Within GGA-PBEsol, rhombohedral ordered KCl0.8I0.2 in R-3m, rhombohedral is found to have a CBM effective mass of 0.42 mₑ.
Within GGA-PBE, LiC in Immm (-2.25% biaxial strain in the (100) plane, other dimensions held) is found to have a CBM effective mass of 0.59 mₑ.
W4S3Se5 in Cm (-1.5% biaxial strain in the (100) plane) was studied in DFT-LDA (remark: doubtful), where its CBM effective mass equals 0.43 mₑ.
Within GLLB-SC, orthorhombic ordered Ge0.5Si0.5O2 in Cmmm, orthorhombic (external pressure of 4 GPa) is found to have a CBM effective mass of 0.39 mₑ.
monoclinic In4GaAlP6 in Cm, monoclinic (-1.5% strain applied along the [100] axis) was studied in GGA-PBE, where its CBM effective mass equals 0.08 mₑ.
rock-salt RbBr (external pressure of 4 GPa) was studied in PW91+SOC, where its CBM effective mass equals 0.35 mₑ.
hexagonal MoSSe in P-6m2, hexagonal (-1.5% strain along the [11-20] axis, no transverse cell relaxation) was studied in r²SCAN+rVV10 (remark: doubtful), where its CBM effective mass equals 0.52 mₑ.
Within GGA-PBE, tetragonal ordered Hf0.75Zr0.25O2 in P-42m, tetragonal is found to have a CBM effective mass of 0.90 mₑ.
orthorhombic Ba2SrTi3O9 in Cmmm, orthorhombic (external pressure of 10 GPa) was studied in GLLB-SC, where its CBM effective mass equals 0.72 mₑ.
Within PW91, Li2TiWO6 in R3 (remark: doubtful) is found to have a CBM effective mass of 2.86 mₑ.
rhombohedral ScInO3 in R3c, rhombohedral (external pressure of 9 GPa) was studied in AM05, where its CBM effective mass equals 0.40 mₑ.
Within GGA-PBE, rhombohedral perovskite LaAlO3 ((0001) in-plane biaxial strain of -0.8%) is found to have a CBM effective mass of 0.87 mₑ.
Within GGA-PBE, willemite-II Si3N4 (+2.4% strain along the [001] axis, no transverse cell relaxation) (remark: doubtful: the k-points may have missed a band edge, or a crossing of bands) is found to have a CBM effective mass of 0.77 mₑ. In experiments on Si3N4 (amorphous), the electron mass is 0.5 m_e (film, approximate value).
Within GGA-PBEsol, rhombohedral In2GaAlO6 in R3, rhombohedral is found to have a CBM effective mass of 0.22 mₑ.
GaAlSb2 in P3m1 was studied in GGA-PBEsol (remark: doubtful: the gap is so narrow that the bands may be inverted), where its CBM effective mass equals 0.04 mₑ.
trigonal Ga3AlIn2N6 in P31m, trigonal was studied in GGA-PBE, where its CBM effective mass equals 0.15 mₑ.